We ran LDA on r²SCAN+rVV10 geometries on (La_Hf, V_O) defect pair at the 180° domain wall parallel to (100) in the polar orthorhombic Pca2₁ phase of HfO₂ (with the tetragonal pattern reversed and the polar layers in register, charge +1, defect at (0, 0, 0) and (-0.25, -0.25, 0.25) of the non-polar parent's cell, 3-fold O site, one defect per 51 Å² of wall, wall moving with oxygen crossing the cation plane) (remark: not checked against measurements; the wall slides freely from some places; a well on the path isn't counted; uncorrected for its images' field, which can attract the wall) and found that its highest overall climb for the wall to pass the defect (easier direction) is 1.127 eV and its highest overall climb for the wall to pass the defect (harder direction) is 1.230 eV.

We ran r²SCAN+rVV10 on Al in place of Hf at the 180° domain wall on (010) in polar orthorhombic (Pca21) HfO2 (with the tetragonal pattern kept and the polar layers in register, at -2% biaxial strain across the polar axis, charge -1, defect at (0, 0, 0) of the non-polar parent's cell, one defect per 52 Å² of wall, wall moving with oxygen staying in its cation tetrahedron) (remark: not checked against measurements; the wall slides freely from some places; a well on the path isn't counted; uncorrected for its images' field, which can attract the wall) and found that its highest overall climb for the wall to pass the defect (easier direction) is 0.382 eV and its highest overall climb for the wall to pass the defect (harder direction) is 0.382 eV.